First-principles data

DFT-HSE06 run on Lu2 O5 Ti1 (space group Ama2, no. 40) finished: volume = 14.0 Å³ per atom
r2SCAN+rVV10 run on Cu3 Mg2 Zn1 (space group P-3m1, no. 164) finished: volume = 13.9 Å³ per atom
r2SCAN+rVV10 run on Sr3 Te4 (space group C2/m, no. 12) finished: volume = 38.4 Å³ per atom
rev-vdW-DF2 run on Sb2SiSe4 (space group R-3m) finished: volume = 25.2 Å³ per atom